First-principles data

ZrIr5P in P4/mmm, no. 123, Nb(Zr), 1-in-4 replacement
functional: SG4
density of states within about 0.4 eV of the Fermi level: 0.561 states/eV per atom

Pd6AlSn2 in P-62m
functional: PBEsol
formation energy: -0.65 eV per atom

PtSbTe in P213, no. 198, Sn(Pt), 1-in-8 replacement
functional: r²SCAN
density of states within about 0.4 eV of the Fermi level: 0.408 states/eV per atom

ScAsTe, (010) film, about 8 Å thick (on the ordered crystal's own axes), with P for the outermost As
functional: HSEsol
calculated band gap: 0.42 eV